- reaction Ru(CH3)Cp(CO)2* → Ru(CH3)(CO)2* + (Cp)* on Ru(0001) precovered with 7.5 NH per nm², 1.59 nm² cell: RPBE//rev-vdW-DF2 (remark: the layer has a lower arrangement that the search missed; DFT didn't follow the whole path; an earlier saddle may be higher; the reactant is unbound in this method, so this means little) activation energy (Ea) relative to the adsorbed reactant state 2.03 eV
- Ru/o-Hf₀.₅Zr₀.₅O₂/Ru stack in short circuit ((111)-oriented Pca2_1 film, (0001)-oriented metal), 6 cation planes thick, ordered alloy, hcp Ru strained to fit the film, abrupt single-domain model, polarization counted from cubic fluorite, with Sn in place of all the outermost cations at its top interface, polarized toward the top interface, at the interface that the polarization points away from: r2SCAN+rVV10 (remark: not checked against measurements) vertical distance between the outermost film cations and the electrode's surface plane 2.89 Å, rumpling of the electrode's first atomic plane 0.15 Å, Bader charge per unit area of the electrode half nearer the interface 1.37 e/nm², average Bader charge of the film's outermost O atoms -1.24 e, signed distance from the film's outermost cation plane to its outermost oxygen atom (outward positive) 0.98 Å
- V_O near the SiO₂/polar-face 4H-SiC interface (model 3), 0.6 Å into the amorphous SiO2 from interface 2, the C face, (000-1), of 4H-SiC against SiO2, total charge 0, reaction: Si-C + H2O → Si-OH + H-C: HSE06 (remark: one path at one site in one model; the bonds that change differ from those named; may include a change elsewhere in the stack; not checked against measurements) Ea (forward) 3.04 eV, back-reaction barrier, Eb,rev 3.12 eV, reaction energy, ΔE -0.08 eV
- OH-terminated α-cristobalite SiO₂(101) with 4.9 single Si-OH groups per nm², band of the O-H stretch of OH bonded to Ga and Hf (one mode per cell) at the reacting site after the step Hf-O-H* + GaMe3 → Hf-O-GaMe2* + CH4 (earlier: HfCl4 binds at O-H and loses Cl as HCl, then H2O replaces the grafted group's Cl with OH, releasing HCl (three times)), 1.6 nm² cell: PBEsol (remark: not checked against measurements; the product may have lower forms) IR band intensity per simulation cell (electric field along the surface normal) 57 km/mol
- C-doped tetragonal (P42/nmc) HfO₂ with C on 1.56% of anion sites and charge-compensating O vacancies on 1.56% of O sites, stress-free, Hf32CO62 cell: HSE06 (remark: not checked against measurements; the tetragonal cell is distorted, and is tetragonal only on average) calculated bandgap (counting any defect levels) 4.3 eV
- Hf adatom on free-standing O-doped 1H-MoSe₂ monolayer (one upper-face Se replaced by O), where it lands from above, in a periodic sheet of 81 atoms: r2SCAN+rVV10 HOMO energy relative to the vacuum level on the atom's side -4.32 eV, bottom empty electronic level, measured from the vacuum level on the side where the atom sits -3.91 eV
- HCHO on EtCp-precovered Ir(111) (1.9 EtCp/nm²), 1.61 nm² cell: RPBE//rev-vdW-DF2 (remark: the same calculation in rev-vdW-DF2 missed its lab check on clean surfaces; an adsorbed state may be short-lived; the clean surface's cell may differ in width) change in adsorption energy relative to the clean surface (positive = weaker binding) 0.25 eV
- HfO₂ [#29], hafnium-site scandium, net spin 1 μB at charge 0 and 0 μB at charge -1: r2SCAN (remark: the same atoms are lower as another defect; such values missed their lab check) effective phonon frequency ħΩ for charge state 0 in the 0/-1 configuration coordinate diagram 23 meV, Franck–Condon shift dFC in charge state -1, from the geometry of charge state 0 0.93 eV, S (q = -1, from the q = 0 geometry) 23, effective phonon frequency ħΩ for charge state -1 in the 0/-1 configuration coordinate diagram 33 meV, emission bandwidth at 0 K for electron capture by a center of charge 0 0.53 eV
- gaseous pyrazole: binary-encounter-Bethe (BEB) theory on G0W0 levels//ωB97X-D3(BJ) (remark: not checked against measurements) 70 eV total electron ionisation (EI) cross-section 10.9 Å², 100 eV total electron ionisation (EI) cross-section 10.7 Å², 200 eV total electron ionisation (EI) cross-section 8.64 Å², 500 eV total electron ionisation (EI) cross-section 5.13 Å², 1000 eV total electron ionisation (EI) cross-section 3.12 Å²
- the aqueous cleavage of the Si-O bond of SiF-O at a corner of the cube Si8O12, whose other corners bear H (a cluster model of SiO2) by water, 3 further explicit waters, in pure water, an alternative to the lowest path found, associative path: r2SCAN-D4/SMD//B3LYP-D4 (remark: this method missed its lab check) Gibbs free energy of activation ΔG‡ at 25 °C for the greatest climb from the reactants or any previously reached minimum 57.8 kJ mol⁻¹
- Si₀.₅Ge₀.₅(100)-2×1 with 1 ML of H (one on every dimer atom), C atom (in C4H10AlO; bonded to 3 H and C; one of 2 alike) of the adsorbed product of the step Si-H* + AlMe2(OiPr) → Si-AlMe(OiPr)* + CH4, coverage 0.82 per nm²: PBEsol ΔSCF on r2SCAN+rVV10 geometries (remark: not checked against measurements; one random arrangement of the alloy; the product may have lower forms) C 1s core-level shift (CLS) referenced to the C atom with 3 H and one C as neighbors in an isolated AlMe2(OiPr) molecule -1.04 eV
- fragmentation of surface-bound SiH₃SiH₂SiH₂ into SiH₂SiH₂ and SiH₃ adsorbates on NiSi(010) (Ni and Si in the terminating layer, unit cell edges b < a < c): r2SCAN+rVV10//rev-vdW-DF2 (remark: not checked against measurements; an adsorbate has partly split; a pose with a barely broken bond is lower) reaction energy at infinite separation of the adsorbed species -0.40 eV
- first transition state for breaking the Si-O bond of Si(CH₃)F₂-OSiH₃ (SiCOH low-k cluster model) with H₃PO₄ in aqueous solution, 3 further explicit waters, etchant at 1 mol/L, associative path; at this point: Si-O forms: ωB97M-V/SMD//B3LYP-D4 Si(central)–O(leaving) Wiberg index 0.71, intrinsic atomic orbital (IAO) charge on the Si center 1.88 e, net atomic charge of the leaving O from IAO population analysis -1.00 e, Wiberg bond index of the forming Si–O bond 0.23
- anatase TiO₂(101) fluorinated to 10.3 F per nm², reaction Ti(NH3)* + NH3(g) → Ti(NH3)2* at a top Ti atom (originally bonded to 4 O and 2 F), 1.16 nm² cell: rev-vdW-DF2//r2SCAN+rVV10 (remark: not checked against measurements; a state may be metastable) ΔE_uptake of the ligand -0.69 eV
- aqueous cleavage of the Si-O bond of Si-OH at a corner of the cage Si4O6, whose other corners bear H (a cluster model of SiO2) by water, 3 further explicit waters, in pure water, associative path: ωB97M-V/SMD//B3LYP-D4 (remark: this method missed its lab check; in ωB97M-V/SMD it lies below a neighboring minimum, so is no barrier from that side) ΔG of TS2 vs. separated reactants (H transfer, 25 °C) 40.6 kJ mol⁻¹, Gibbs free energy of TS3 (H transfer) relative to the separated reactants at 25 °C 41.4 kJ mol⁻¹
- amorphous phase of La₂Si₂O₇, one N2 molecule, at one cell's bottleneck, in a ring of 2 La, 3 Si and 5 O atoms, centred 0.7 Å from the nearest atom of the undisturbed glass, closest contact N to O 2.47 Å: transition-state theory on r2SCAN+rVV10 (remark: not checked against measurements; a learned potential made the glass; bonds of the glass change; uncertain by an order of magnitude or more; a real film may be far more permeable) decadic logarithm of the gas permeability coefficient in mol·m⁻¹·s⁻¹·Pa⁻¹ for that cell at infinite dilution and 25 °C -56.5, decadic logarithm of the gas permeability coefficient in mol·m⁻¹·s⁻¹·Pa⁻¹ for that cell at infinite dilution and 200 °C -41.3, decadic logarithm of the gas permeability coefficient in mol·m⁻¹·s⁻¹·Pa⁻¹ for that cell at infinite dilution and 400 °C -33.6, decadic logarithm of the gas permeability coefficient in mol·m⁻¹·s⁻¹·Pa⁻¹ for that cell at infinite dilution and 900 °C -25.7
- W/o-ZrO₂/W stack in short circuit ((001)-oriented Pca2_1 film, (110)-oriented metal), 8 cation planes thick, bcc W strained to fit the film, abrupt single-domain model, polarization counted from cubic fluorite, with 1/2 H added for each outermost cation at its top interface, polarized away from the top interface: r2SCAN+rVV10 (remark: not checked against measurements) internal electric field along the film normal (positive along the polarization) 2.1 MV/cm
- o-Hf₀.₅Zr₀.₅O₂ (Pca2₁, polar), (011) film at +3% biaxial strain, one quasi-random Hf16Zr16O64 cell, lowest unconstrained path found for polarization reversal in 32 formula units: r2SCAN (remark: not checked against measurements; the path passes a structure below both polar states) ferroelectric switching barrier 23.6 meV per formula unit
- cluster of 6 Bi atoms on adsorbate-free Si(100) in the p(2×2) buckled-dimer reconstruction, lowest heaped or upright form: r2SCAN+rVV10 shortest intracluster Bi–Bi distance 3.00 Å, shortest adsorbate–Si(surface) distance 2.65 Å, Bader net charge on the supported cluster (positive = electron-deficient) 0.16 e, ms of the cluster (Hirshfeld, net) 0.0 μ_B, cluster–support adhesion energy, E_adh (gas-phase cluster fixed in the adsorbed geometry as reference, positive for binding) 9.89 eV
- reaction Rh(MeCp)(chd)(g) + 63/2 H2O2(g) → Rh(s) + 12 CO2(g) + 39 H2O(g), chd: 1,3-cyclohexadiene: r2SCAN+rVV10//rev-vdW-DF2 (remark: this method missed its lab check, putting depositions too far uphill) ΔEel for the reaction -101.14 eV, reaction free energy ΔG(T = 200 °C, pi = 1 bar for each gas) -113.74 eV, reaction free energy ΔG(T = 300 °C, pi = 1 bar for each gas) -116.24 eV, reaction free energy ΔG(T = 400 °C, pi = 1 bar for each gas) -118.66 eV
- outward diffusion of B at the Si-terminated PtSi(011) surface, axes b < a < c, 1.3 B atoms/nm², from its most stable site up to 2.37 Å deep to that on the surface: rev-vdW-DF2 + harmonic transition-state theory (remark: not checked against measurements; a host atom moved far off its site; a lower route may have been missed; the saddle leads to a state with a displaced host atom) log₁₀(k/s⁻¹) at 200 °C 6.1, log₁₀(k/s⁻¹) at 300 °C 7.4, log₁₀(k/s⁻¹) at 400 °C 8.3
- a single Fe adatom at a B step (with a triangular microfacet) of Cu(111): transition-state theory on RPBE with r2SCAN+rVV10's prefactor (remark: the same calculation in r2SCAN+rVV10 missed its lab check on barriers) jump rate per path over the step edge to the lower terrace at 25 °C 930 s⁻¹, jump rate per path over the step edge to the lower terrace at 100 °C 74000 s⁻¹, jump rate per path over the step edge to the lower terrace at 250 °C 1.1e+07 s⁻¹, jump rate per path over the step edge to the lower terrace at 400 °C 1.7e+08 s⁻¹
- Y- and V-codoped o-Hf₀.₅Zr₀.₅O₂ (Pca2₁), Y at 9.38% and V at 9.38% of the cation sublattice, stress-free, one quasi-random Hf13Zr13Y3V3O64 cell, single domain, axis 1 the long one and 3 along the polarization as counted from fluorite: HSE06 (remark: not checked against measurements; the polar phase is strongly distorted; functionals disagree widely) piezoelectric tensor component e33 -1.26 C m⁻²
- alpha-Ga₂O₃ [#167], gallium-site lithium: r2SCAN closest lithium–oxygen distance, charge state +2 1.80 Å, Δr(Li) from the lattice site, q = +2 0.59 Å, closest lithium–oxygen distance, charge state 0 1.86 Å, Δr(Li) from the lattice site, q = 0 0.28 Å, closest lithium–oxygen distance, charge state -1 1.86 Å, Δr(Li) from the lattice site, q = -1 0.23 Å
- the reaction HfI2* + H* → HfI* + HI* on Hf/N-terminated HfN(100): rev-vdW-DF2 (remark: this method missed its lab check; freeing the products takes more than this barrier; a reactant or product has no intact minimum) Ea relative to separately adsorbed reactants 2.99 eV
- surface reaction MoO₂Cl₂* + H* ⟶ MoO₂Cl* + HCl* over Si-terminated Mo₃Si(110) with 14.8 nm⁻² of preadsorbed H, 1.35 nm² cell: r2SCAN+rVV10//rev-vdW-DF2 (remark: the same calculation in rev-vdW-DF2 missed its lab check on clean surfaces' barriers; the layer rearranges into a higher form than its reference, and a lower one may exist; an adsorbed state may be short-lived) Ea relative to separately adsorbed reactants 1.07 eV
- 2H-MoTe2 [P63/mmc], Fe on Mo's site: HSE06 (remark: this charge state isn't settled) closest iron–tellurium distance, charge state -2 2.62 Å, Δr(Fe) from the lattice site, q = -2 0.01 Å
- amorphous phase of In-Ga-Zn-O with 2:3:1 cation stoichiometry, Ga atom (bonded to 4 O; 3.99 Å from the defect) at an O vacancy holding one H (charge +1; as H on metal; the missing O was bonded to 1 In, 2 Ga and 1 Zn; nearest metals Ga at 2.0 Å, Zn at 2.1 Å, In at 2.3 Å, Ga at 2.4 Å and Ga at 3.4 Å): r2SCAN (remark: not checked against measurements; a learned potential made the glass; includes a lasting rearrangement of the glass; without the cell's charged background, about 0.2 eV higher per unit of positive charge; with the core hole its sign may differ) Ga 1s XPS binding energy shift (initial-state approximation) referenced to the mean of all Ga sites in the defect-free film -0.49 eV, initial-state gallium 1s core-electron binding energy minus that of the same atom without the defect 0.09 eV
- diffusion of the interstitial H along the Σ3 (111)[1-10] symmetric tilt grain boundary in fluorite NiSi2: PBEsol (remark: not checked against measurements) segregation energy referenced to the identical defect in bulk NiSi₂ (negative values favor segregation) -1.36 eV
- 2H-WSe₂, oxygen-vacancy pair (O_{Se}–Vac_{W}), 2H polytype, at the measured lattice, charge -3, Cs symmetry, local vibrational mode: the highest of 4: r2SCAN harmonic frequency 605 cm⁻¹, harmonic frequency ω with the defect oxygen atom labeled as ¹⁸O instead of ¹⁶O 573 cm⁻¹
- clean β-Si₃N₄(101̄0) surface, surface Si atom (bonded to 3 N, and to F of the adsorbate; 0.4 Å above the adsorbate-free surface's top heavy atom; one of 2 alike) beside reacted WF6 (split into F4W (on N) and 2 × F (on Si)), coverage 0.76 per nm²: r2SCAN on r2SCAN+rVV10 geometries (remark: other products may be lower) Bader charge on Si in the ground state 3.14 e, final-state partial charge on Si from Bader analysis, including the charge of the core hole 3.20 e, initial-state Si 2p3/2 CLS range over like atoms (max − min) 0.07 eV
- initially bare Pd(111), after adsorbing 30.5 F per nm², reaction HF(g) → F(surface) + 1/2 H2(g), 0.79 nm² cell: r2SCAN+rVV10 (remark: this method missed its lab check; a rebuilt layer, which a real surface needn't reach; its electronic state is in doubt; r2SCAN+rVV10's magnetism here may be an artefact) mean differential reaction energy over the range from zero to this coverage 0.69 eV